Compound	Case	Method	Remark	Peak cross-section of the O K-edge absorption (1st of 3 peaks) [Mb]	Peak cross-section of the O K-edge absorption (2nd of 3 peaks) [Mb]	Peak cross-section of the O K-edge absorption (3rd of 3 peaks) [Mb]
am-Ga2O3	O atom (neighbours Ga at 1.84 Å (which has 4 O), Ga at 1.96 Å (5 O), Ga at 2.04 Å (4 O); 2.48 Å from the defect) at an O vacancy (charge 0; the missing O was bonded to 3 Ga; nearest metals Ga at 1.4 Å, Ga at 1.6 Å, Ga at 2.1 Å, Ga at 3.0 Å and Ga at 3.4 Å), convolved with a 1 eV broadening function, energies calibrated on the observed peak of ZnO	r²SCAN with a full core hole	not checked against measurements; a learned potential made the glass	1.19	0.90	0.47